Computed values

| crystal | symmetry | method | result |
|---|---|---|---|
| Nb3Zn3N | Fd-3m | r²SCAN | mean Bader basin volume V_Bader of Nb 15.0 Å^3; mean Bader basin volume V_Bader of Zn 14.4 Å^3; mean Bader basin volume V_Bader of N 9.9 Å^3 |
| Nb2BP | P6_3/mmc | r²SCAN | mean Bader basin volume V_Bader of Nb 12.7 Å^3; mean Bader basin volume V_Bader of B 12.6 Å^3; mean Bader basin volume V_Bader of P 18.6 Å^3 |
| Sr6Cr2RuO12 | P-1 | r2SCAN+U | mean Bader basin volume V_Bader of Sr 16.1 Å^3; mean Bader basin volume V_Bader of Cr 6.9 Å^3; mean Bader basin volume V_Bader of Ru 9.4 Å^3; mean Bader basin volume V_Bader of O 13.3 Å^3 |
| K3Ge2Nb3O13 | P-62m | r²SCAN | mean Bader basin volume V_Bader of K 18.3 Å^3; mean Bader basin volume V_Bader of Ge 7.6 Å^3; mean Bader basin volume V_Bader of Nb 9.0 Å^3; mean Bader basin volume V_Bader of O 14.8 Å^3 |
| Ca5Zn4 | C2/m | r²SCAN | mean Bader basin volume V_Bader of Ca 17.9 Å^3; mean Bader basin volume V_Bader of Zn 40.1 Å^3 |
| YF3 (yttrium trifluoride) | P-3c1 | r²SCAN | mean Bader basin volume V_Bader of Y 11.5 Å^3; mean Bader basin volume V_Bader of F 11.5 Å^3 |
| Zr3Ta2Ga3 | P6_3/mcm | r²SCAN | mean Bader basin volume V_Bader of Zr 17.3 Å^3; mean Bader basin volume V_Bader of Ta 17.9 Å^3; mean Bader basin volume V_Bader of Ga 20.8 Å^3 |
| La2BiH3 | C2/m | r²SCAN | mean Bader basin volume V_Bader of La 22.5 Å^3; mean Bader basin volume V_Bader of Bi 42.7 Å^3; mean Bader basin volume V_Bader of H 9.5 Å^3 |
| Tl2In3GaI6 | C2/m | r2SCAN+rVV10 | mean Bader basin volume V_Bader of Tl 33.2 Å^3; mean Bader basin volume V_Bader of In 32.1 Å^3; mean Bader basin volume V_Bader of Ga 25.8 Å^3; mean Bader basin volume V_Bader of I 48.8 Å^3 |
| Mg4Pd2Ag | R-3m | r²SCAN | mean Bader basin volume V_Bader of Mg 6.9 Å^3; mean Bader basin volume V_Bader of Pd 37.5 Å^3; mean Bader basin volume V_Bader of Ag 24.8 Å^3 |
| Mg2Pt8Sb | P4/mmm | r²SCAN | mean Bader basin volume V_Bader of Mg 4.9 Å^3; mean Bader basin volume V_Bader of Pt 19.1 Å^3; mean Bader basin volume V_Bader of Sb 17.1 Å^3 |
| SrSn5Te7 | Cmcm | r2SCAN+rVV10 | mean Bader basin volume V_Bader of Sr 21.1 Å^3; mean Bader basin volume V_Bader of Sn 24.5 Å^3; mean Bader basin volume V_Bader of Te 39.8 Å^3 |
| TiV5Mo4 | P4/mmm | r²SCAN | mean Bader basin volume V_Bader of Ti 12.6 Å^3; mean Bader basin volume V_Bader of V 12.0 Å^3; mean Bader basin volume V_Bader of Mo 18.2 Å^3 |
| KCu2Sc3Se6 | C2/m | r²SCAN | mean Bader basin volume V_Bader of K 25.7 Å^3; mean Bader basin volume V_Bader of Cu 13.9 Å^3; mean Bader basin volume V_Bader of Sc 10.6 Å^3; mean Bader basin volume V_Bader of Se 33.6 Å^3 |
| Fe3Si (triiron silicide) | Pm-3m | r²SCAN | mean Bader basin volume V_Bader of Fe 10.9 Å^3; mean Bader basin volume V_Bader of Si 13.8 Å^3 |
| K2CoCr4O14·2H2O | P-1 | r2SCAN+U | mean Bader basin volume V_Bader of K 20.3 Å^3; mean Bader basin volume V_Bader of Co 8.9 Å^3; mean Bader basin volume V_Bader of Cr 7.3 Å^3; mean Bader basin volume V_Bader of O 17.2 Å^3; mean Bader basin volume V_Bader of H 1.8 Å^3 |
| C11H13N2O2PS | P-1 | r2SCAN+rVV10 | mean Bader basin volume V_Bader of C 9.5 Å^3; mean Bader basin volume V_Bader of H 6.3 Å^3; mean Bader basin volume V_Bader of P 4.9 Å^3; mean Bader basin volume V_Bader of O 15.6 Å^3; mean Bader basin volume V_Bader of N 11.8 Å^3; mean Bader basin volume V_Bader of S 37.3 Å^3 |
| Fe2TiGe | P4/mmm | r²SCAN | mean Bader basin volume V_Bader of Fe 13.3 Å^3; mean Bader basin volume V_Bader of Ti 9.8 Å^3; mean Bader basin volume V_Bader of Ge 17.7 Å^3 |
| Na3Y2TiTe6 | C2/m | r2SCAN+rVV10 | mean Bader basin volume V_Bader of Na 10.0 Å^3; mean Bader basin volume V_Bader of Y 16.2 Å^3; mean Bader basin volume V_Bader of Ti 12.6 Å^3; mean Bader basin volume V_Bader of Te 47.0 Å^3 |
| Hg4I | C2/m | r2SCAN+rVV10 | mean Bader basin volume V_Bader of Hg 26.7 Å^3; mean Bader basin volume V_Bader of I 39.1 Å^3 |
| ordered Ba0.5Sr0.5PdTl2 | Amm2 | r²SCAN | mean Bader basin volume V_Bader of Ba 27.3 Å^3; mean Bader basin volume V_Bader of Sr 20.9 Å^3; mean Bader basin volume V_Bader of Pd 23.6 Å^3; mean Bader basin volume V_Bader of Tl 29.8 Å^3 |
| Sr2IrO4 (distrontium iridium tetroxide) | I4/mmm | r²SCAN | mean Bader basin volume V_Bader of Sr 16.4 Å^3; mean Bader basin volume V_Bader of Ir 11.4 Å^3; mean Bader basin volume V_Bader of O 13.2 Å^3 |
| Sr2Mg12Ga7 | P-3 | r²SCAN | mean Bader basin volume V_Bader of Sr 21.2 Å^3; mean Bader basin volume V_Bader of Mg 8.6 Å^3; mean Bader basin volume V_Bader of Ga 46.9 Å^3 |
| Ba2Ti2Fe2As4O | I4/mmm | r²SCAN | mean Bader basin volume V_Bader of Ba 26.6 Å^3; mean Bader basin volume V_Bader of Ti 9.9 Å^3; mean Bader basin volume V_Bader of Fe 13.4 Å^3; mean Bader basin volume V_Bader of As 28.8 Å^3; mean Bader basin volume V_Bader of O 12.2 Å^3 |